Computed values

## CdO (Fm-3m), Gd substituting for Cd, 1 in 16
HSE results
total spin moment per cell: 7.002 μB
maximum spin magnetic moment on a single atom: 6.872 μB

## ferroelectric lithium metaniobate (R3c, No. 161), Zn(Nb), 1 in 8
GGA-PBEsol results
total spin moment per cell: 3 μB
maximum spin magnetic moment on a single atom: 0.521 μB

## Ga4 Ge1 Sb2 Te1 (I-42m, No. 121), In(Ga), 1 in 16
HSEsol results
computed largest energy gap near the Fermi level: 0.689 eV
computed HOMO-LUMO energy gap ΔEHL: 0.689 eV

## (10-10) In6 Pd2 Rh1 surface (P-3m1, No. 164), 7.8 Å film
MS1 results
remark: doubtful: it includes the strain energy of another functional's geometry
surface energy σ: 1.02 J/m²

## Al8 Co1 Cu1 Ru6 (P4/mmm, No. 123)
r²SCAN results
D(E) averaged from about 0.4 eV below to about 0.4 eV above EF: 0.550 states/eV per atom

## As2 Ba1 Cu1 Mg1 (I-4m2, No. 119), Li(Mg), 1 in 5
GGA-PBEsol results
D(E) averaged from about 0.4 eV below to about 0.4 eV above EF: 0.423 states/eV per atom

## Al2 Ti1 V1 (I4/mmm, No. 139), neutral Ti(V), 36-atom cell, from the pure elements
r²SCAN results
defect formation enthalpy ΔHf: -0.24 eV

## Y3Al2S6 (C2/m)
TASK results
D(E) averaged from about 0.4 eV below to about 0.4 eV above EF: 0.410 states/eV per atom

## ScPd2Ni (P4/mmm)
HSE results
remark: doubtful: the cells may be in different spin or electronic states, so their differences needn't come from the stated change
D(E) averaged from about 0.4 eV below to about 0.4 eV above EF: 0.409 states/eV per atom
spin polarisation near the Fermi level: -62.33 %
maximum spin magnetic moment on a single atom: 0.633 μB

## AgAuS2 (C2/m)
SevenNet-0 (machine-learned potential) results
remark: without LO-TO splitting
highest Γ-point phonon frequency: 290 cm^-1

## (100) Cu8 Pt2 Rh1 surface (C2/m, No. 12), 12.7 Å film
GGA-PBEsol results
surface energy σ: 2.30 J/m²

## Ag1 Cl6 Co1 Cs2 (P-3m1, No. 164)
r²SCAN results
remark: doubtful
average electron effective mass: 2.37 m_e

## ZrSnPt2S8 (P3m1), neutral S vacancy (site 5 of 8), 36-atom cell, from the pure elements
revTPSS results
remark: doubtful: it includes the strain energy of another functional's geometry
defect formation enthalpy ΔHf: 1.90 eV

## KMnCl3 (potassium manganese trichloride) (P21/m, No. 11), neutral V(K), 30-atom cell
r²SCAN results
remark: not the ground state
computed largest energy gap near the Fermi level: 2.563 eV
computed HOMO-LUMO energy gap ΔEHL: 0.000 eV

## Ge7 Sn5 (P3, No. 143), As(Ge) (next to 1 Ge and 3 Sn), 1 in 21
r²SCAN results
lattice parameter a: 7.395 Å
cell length c: 7.059 Å
average nearest-neighbor distance at the 4-coordinate dopant site: 2.629 Å
per-atom volume change ΔV/V0: 0.367 %

## Pd1 Pt3 (P63/mmc, No. 194)
MACE-MPA-0 (machine-learned potential) results
lowest optical-branch frequency at the BZ center (negative for an imaginary mode): 21.14 cm^-1